DFT results

intermetallic Mg₃TaIr₄ (#123)
functional: r²SCAN
Ta 5d partial density of states at the Fermi level per eV per Ta atom: 0.28
Ir 5d partial density of states at the Fermi level per eV per Ir atom: 0.20

BaRh3Ge2 (Imma)
functional: r²SCAN
Ba 5d partial density of states at the Fermi level per eV per Ba atom: 0.11
Rh 4d partial density of states at the Fermi level per eV per Rh atom: 0.34
Ge 4s partial density of states at the Fermi level per eV per Ge atom: 0.022
Ge 4p partial density of states at the Fermi level per eV per Ge atom: 0.25

ScHf₂NiCu₂Al₃ (#38)
functional: r²SCAN
Sc 3d partial density of states at the Fermi level per eV per Sc atom: 0.80
Hf 5d partial density of states at the Fermi level per eV per Hf atom: 0.87
Ni 3d partial density of states at the Fermi level per eV per Ni atom: 0.28
Cu 3d partial density of states at the Fermi level per eV per Cu atom: 0.14
Al 3p partial density of states at the Fermi level per eV per Al atom: 0.33

copper oxide Cu₂O (#11)
functional: r²SCAN
Cu 3d partial density of states at the Fermi level per eV per Cu atom: 0.012
O 2p partial density of states at the Fermi level per eV per O atom: 0.009